DFT results

DFT (r2SCAN) gives VAg₂BeSe₄ (space group I-4) a crystallographic density Dx of 5.388 g cm⁻³, an average nearest-neighbor distance of 2.351 Å, an a of 5.826 Å, a c-axis lattice parameter of 10.74 Å and an avg. NN distance at the V site (4 neighbors) of 2.361 Å.
DFT (PBEsol) gives Mo₄Ta₂Nb₃ (space group P-3m1) a softest optical mode frequency at q = 0 (negative if unstable) of 108.2 cm-1.